Simulation summary

Task: estimate the PBEsol result for B3 (zinc blende) Zn0.67Mg0.33O with 4.17% of the anion sites substituted by Se (0 GPa, Zn32Mg16O46Se2 quasirandom supercell, single configuration) (remark: not checked against measurements).
Answer: lattice parameter a 4.595 Å

Task: estimate the r²SCAN on PBEsol geometries result for amorphous Ti54Si36O10 (a-Ti54Si36O10) (amorphized by a melt-quench cycle) (remark: a learned potential made the glass).
Answer: Ti share of the Fermi-level PDOS (approx.) 94 %, Si share of the Fermi-level PDOS (approx.) 4 % and O share of the Fermi-level PDOS (approx.) 1 %

Q: What does HSE06 give for an Se-substituted N dangling bond with two Si back-bonds near the Si3N4/polar GaN interfaces (5.4 Å into amorphous Si3N4 from interface 1 (Ga face, (0001), of GaN)) (remark: one site in one model; the defect moves or rebonds away from this site; this method missed its lab check)?
A: The (+2/0) charge transition level above the VBM of GaN is 1.58 eV.

Q: What does rev-vdW-DF2 give for the band of the antisymmetric Ge-H stretch of GeH3 bonded to Ge (2 modes per cell) at the reacting site after the step Ge2H6(g) → Ge2H5* + H* (at two bonded surface atoms (bare Si and bare Si)) on H-terminated Si(110) (apart from the reaction site) (in-plane cell area of 1.3 nm²) (remark: not checked against measurements; the product may have lower forms)?
A: The integrated IR absorption intensity per cell, polarised along the surface normal is 55 km/mol.